formula; space group; case; functional; remark; result
perovskite SrTiO3 with 1 Ba for Sr in 8 formula units; -; stress-free, space group R3, pseudocubic axes a ≤ b ≤ c; DFT (PBEsol); "the same calculation in r2SCAN+rVV10 missed its lab check; functionals disagree on how polar it is; the cell is polar, so this may be a frozen ferroelectric's response; its symmetry isn't settled; omits the quantum motion that keeps real SrTiO3 non-polar"; "soft phonon frequency for polarization along a 28 cm⁻¹; wavenumber of the soft transverse optical phonon polarised along b 28 cm⁻¹; soft phonon frequency for polarization along c 28 cm⁻¹; soft-mode fraction of the ionic dielectric constant along a 0.15; soft-mode fraction of the ionic dielectric constant along b 0.15; c-axis soft-mode contribution normalized to the c-axis ionic dielectric constant 0.15"
freestanding (1̄11)-oriented monoclinic Hf₀.₅Zr₀.₅O₂ (P21/c) thin film with a thickness of 5 cation layers; -; alternating Hf and Zr planes, 4 O replaced by NH per 44 Å² cell on each surface; r2SCAN+rVV10; "not checked against measurements; sensitive to the arrangement of H"; "absolute difference in E_vac between the top and bottom surfaces 0.43 eV; change in ionization potential relative to the bare film (from the bulk VBM, averaged over both surfaces) -2.01 eV"
dried amorphous SiO2, with strained, exposed Si and 1.4 free OH per nm²; -; "N atom (bonded to 2 C and Hf; one of 2 alike) of intact adsorbed Hf(NEtMe)4, coverage 0.69 per nm²"; r2SCAN on r2SCAN+rVV10 geometries; "one small patch, and a learned potential made the glass; the surface is metastable, as it has a lower form; at best metastable, as a reacted form is lower"; "Q_Bader of N (ground state) -1.28 e; Bader charge on N in the core-hole state, including the charge of the hole -1.20 e; change in adsorbate Bader electron population from the ground state to the core-hole state (overestimates electron transfer) 0.10; range of initial-state N 1s core-level shifts among like atoms (max − min) 0.12 eV"
removal of one fluorine atom from an isolated MoH₂F₃ molecule to leave MoH₂F₂; -; -; ωB97M-V//ωB97X-D3(BJ); "not checked against measurements; a ground state's spin is unsure"; bond dissociation energy (BDE) at 0 K 4.31 eV
diamond cubic Si; Fd3̄m; complex of hydrogen in an interstitial position and oxygen in an interstitial position, charge 0, spin 1/2, about Cs symmetry, nucleus: Si with 1 H at 1.56 Å, 1 O at 1.62 Å and 2 Si at 2.30 Å, 3.02 Å from the atom with the most spin; PBEsol on HSE06 geometries; "this charge is never the stable one; probably depends on the cell's size"; Voronoi spin population of the atom 0.059 electrons
OH-terminated amorphous HfO₂ (6.7 OH nm⁻²); -; Hf atom (bonded to 4 N, and to O of the surface) of intact adsorbed Hf(NMe2)4, adsorption density 0.84 nm⁻²; r2SCAN+rVV10; "one small patch, and a learned potential made the glass; at best metastable, as a reacted form is lower; a bond of the surface opens"; "shortest Hf–N bond 2.05 angstrom; longest Hf–N bond length 2.26 angstrom; distance from adsorbate Hf to the bonded surface O atom 2.14 angstrom; perpendicular height above the outermost heavy atom of the adsorbate-free substrate 1.8 angstrom"
HfF₄(100) plus one HfF₄ unit; -; ligand transfer F* + Hhfac → hfac* + HF, which hands hfac to the added Hf atom (originally bonded to 6 F), cell area 1.52 nm²; rev-vdW-DF2//r2SCAN+rVV10; "not checked against measurements; the product has a lower form"; "energy change of reaction, separated reactants to products after desorption 0.03 eV; desorption energy of the product molecule 0.40 eV"
InGaZnO₄ in the amorphous phase; -; "O atom (bonded to 2 In and 1 Zn; 2.96 Å from the defect) at an O vacancy holding two H (charge 0; as two H on metals; the missing O was bonded to 2 In, 1 Ga and 1 Zn; nearest metals In at 2.1 Å, Zn at 2.2 Å, Ga at 2.3 Å, In at 2.6 Å and Zn at 3.0 Å)"; DFT (r2SCAN); "such values missed their lab check; a learned potential made the glass"; "¹⁷O NMR quadrupolar coupling parameter C_Q 5.26 MHz; EFG asymmetry parameter η 0.30"
gas-phase reaction of RhCl₃ with NH₃ giving the oxidative-addition product RhH(NH₂)Cl₃; -; -; PW6B95-D3(BJ)//ωB97X-D3(BJ); "the same calculation in ωB97M-V missed its lab check on transition metals' reaction enthalpies; a ground state's spin is unsure; a species has a lower, rearranged form"; heat of reaction ΔH at 298 K 37.8 kJ mol⁻¹
clean m-ZrO₂(1̄11); -; Si atom (bonded to N and 3 C) of intact adsorbed SiMe3(NMe2), adsorption density 0.75 nm⁻²; PBEsol ΔSCF on r2SCAN+rVV10 geometries; not checked against measurements; Si 2p3/2 core-level shift relative to Si bonded to N and 3 C in gas-phase SiMe3(NMe2) 0.22 eV
aqueous cleavage of the Hf-O bond of Hf(OH)3-OTi(OH)3 (a cluster model of doped or mixed HfO2) by OH⁻; -; microsolvated by 3 additional H2O, c(etchant) = 1 mol/L, bond hydrolysis; ωB97M-V/SMD//B3LYP-D4; "this method missed its lab check; the metal has fewer neighbors than in many solids, so may react far more easily than its film; the metal may hold too few waters; ωB97M-V's barriers on metals are below measured ones; forms with a further bridge, which can be much lower, were left out"; "ΔG‡ component at 25 °C from the electronic energy in vacuum 75.6 kJ mol⁻¹; continuum solvation contribution to ΔG‡ at 25 °C -19.1 kJ mol⁻¹; ZPE contribution to ΔG‡ at 25 °C 7.1 kJ mol⁻¹; thermal enthalpy contribution to ΔG‡ at 25 °C -5.0 kJ mol⁻¹; −TΔS‡ at 25 °C 11.0 kJ mol⁻¹"
gaseous MoCl3(OMe); -; name: trichloro(methoxo)molybdenum; CCSD(T)//ωB97X-D3(BJ); not checked against measurements; "ionization energy without geometry relaxation 8.31 eV; adiabatic ionization energy 8.02 eV; electron affinity at the fixed neutral geometry 1.38 eV; AEA 2.40 eV; VDE (anion) 3.21 eV"